r2SCAN+rVV10 predicts that TiO2 (rutile phase, 16-f.u. supercell, 1 Ti replaced with Ce) (stress-free, space group Cm) (remark: not checked against measurements; the rutile cell can't hold a distortion that may lower it) has an effective coordination number of Ce of 6, a greatest distance of any Ce atom from its ideal site of 0.18 Å and a greatest distance of any O atom from its ideal site of 0.33 Å.

r2SCAN+rVV10 predicts that polar o-ZrO2 with 6.25% of the cations replaced by Ce (clamped to the polar phase's (111) plane at +1% biaxial strain, in its own lowest orientation, one quasi-random Zr30Ce2O64 cell) has an effective coordination number of Ce of 6.7, a mean bond length of cerium atoms of 2.271 Å, an effective coordination number of Zr of 6.7, a mean bond length of zirconium atoms of 2.154 Å, an effective coordination number of O of 3.4 and a mean bond length of oxygen atoms of 2.159 Å.